DFT results

Formula  Case  Theory  Remark  Result
hexagonal La₂O₃(0001) hydroxylated to 10.0 OH groups per nm²  band of the O-H stretch of hydrogen-bonded OH bonded to three La (one mode per cell) at the reacting site after the step O-H* + O-HfCl3* → (O)2HfCl2* + HCl (earlier: HfCl4 binds at O-H and loses Cl as HCl), 1.2 nm² cell  r2SCAN+rVV10  not checked against measurements; one of several forms of this termination; the product may have lower forms  infrared intensity per cell for polarization perpendicular to the surface 52 km/mol
ruthenium(0001) carrying a quarter monolayer of oxygen in hcp hollows, (2×2)  band of the antisymmetric deformation of CH3 bonded to N (mixed with the antisymmetric deformation of CH3 bonded to Si; the 2nd highest in wavenumber of 3 such; 2 modes per cell) at the reacting site after the step SiMe3(NMe2) → SiMe3* + NMe2*, 1.0 nm² cell  r2SCAN+rVV10  not checked against measurements; the product may have lower forms  infrared intensity per cell for polarization perpendicular to the surface 0.8 km/mol
amorphous InGaZnO₄ with 6.9 OH/nm²  band of the bend of OH bonded to Ga and In (mixed with the bend of OH bonded to two Zn; the 3rd highest in wavenumber of 4 such; one mode per cell) at the reacting site before the step O-H* + O-WF5* → (O)2WF4* + HF (earlier: WF6 binds at O-H and loses F as HF), 1.2 nm² cell  DFT-PBEsol  not checked against measurements; one small patch, and a learned potential made the glass  infrared intensity per cell for polarization perpendicular to the surface 1.5 km/mol
β-Si3N4(0001) with 6.0 NH2 and 6.0 NH per nm²  band of the Si-N stretch of NH2 bonded to Si (one mode per cell) at the reacting site before the step N-MoCl4* + NH3 → N-MoCl3(NH2)* + HCl (earlier: MoCl5 binds at N-H and loses Cl as HCl; one surface proton had also moved), 1.5 nm² cell  r2SCAN+rVV10  not checked against measurements  infrared intensity per cell for polarization perpendicular to the surface 11 km/mol
alpha-cristobalite SiO₂ (101) surface carrying 4.9 × 10¹⁴ single silanols/cm²  band of the Hf-O stretch of OH bonded to Hf and Ta (mixed with the Ta-O stretch of OH bonded to Hf and Ta; one mode per cell) at the reacting site after the step Ta-O-H* + HfCl4 → Ta-O-HfCl3* + HCl (earlier: TaCl5 binds at O-H and loses Cl as HCl, then H2O replaces the grafted group's Cl with OH, releasing HCl (four times)), 1.6 nm² cell  r2SCAN+rVV10  not checked against measurements; the product may have lower forms  infrared intensity per cell for polarization perpendicular to the surface 3.5 km/mol
bare Al(111)  band of the symmetric Al-Mo stretch of Mo bonded to four Al and four Cl (mixed with the motion of the slab's own bonds; Al-Cl stretch of Cl bonded to Al and Mo; one mode per cell) at the reacting site before the step MoCl4* → MoCl3* + Cl* (earlier: MoCl5 dissociates at its bond to Cl), 1.1 nm² cell  r2SCAN+rVV10  not checked against measurements  infrared intensity per cell for polarization perpendicular to the surface 1.3 km/mol
bare Ge(100), with buckled dimers (p(2×2))  band of the symmetric N-C stretch of CH3 bonded to N (one mode per cell) at the reacting site after the step SiMe3(NMe2) → SiMe3* + NMe2*, 1.3 nm² cell  DFT-PBEsol  not checked against measurements; the product may have lower forms; rough, from few k-points  in-plane IR intensity per cell (x + y) 150 km/mol
adsorbate-free monoclinic ZrO₂(1̄11)  band of the Mo-O stretch of O bonded to Mo and Zr (the lower in wavenumber of 2 such; one mode per cell) at the reacting site after the step MoO2Cl2 → MoO2Cl* + Cl*, 1.3 nm² cell  DFT-PBEsol  not checked against measurements; the product may have lower forms; rough, from few k-points  in-plane IR intensity per cell (x + y) 460 km/mol
hydrogen-covered 2×1 silicon (001) surface  band of the Sn-H stretch of SnH bonded to three Si (one mode per cell) at the reacting site before the step H* + H* → H2(g) (at neighbouring atoms of two dimers in one row (Si-H and Sn-H)), 2.4 nm² cell  DFT-PBEsol  not checked against measurements; rough, from few k-points  in-plane IR intensity per cell (x + y) 63 km/mol
(0001) facet of hexagonal wurtzite ZnO hydroxylated to 5.6 bridging OH sites per nm²  band of the Hf-Cl stretch of Cl bonded to Hf (one mode per cell) at the reacting site after the step O-H* + HfCl4 → O-HfCl3* + HCl, 1.1 nm² cell  rev-vdW-DF2  not checked against measurements; the slab has an unscreened polarization field; the product may have lower forms  infrared intensity per cell for polarization perpendicular to the surface 37 km/mol
bare (111)-oriented Ir  band of the Ir-H stretch of IrH bonded to 9 Ir (one mode per cell) at the reacting site after the step H2O → OH* + H* (H2O dissociates at a bond to H), 1.0 nm² cell  r2SCAN+rVV10  not checked against measurements; the product may have lower forms  infrared intensity per cell for polarization perpendicular to the surface 4.5 km/mol
hydroxylated (1̄11) face of monoclinic-phase HfO₂ with singly coordinated OH at 2.3 nm⁻² and bridging OH at 2.3 nm⁻²  band of the O-H stretch of OH bonded to Hf (one mode per cell) at the reacting site before the step O-H* + AlEt3 → O-AlEt2* + C2H6, 1.3 nm² cell  DFT-PBEsol  not checked against measurements; rough, from few k-points  in-plane IR intensity per cell (x + y) 9.8 km/mol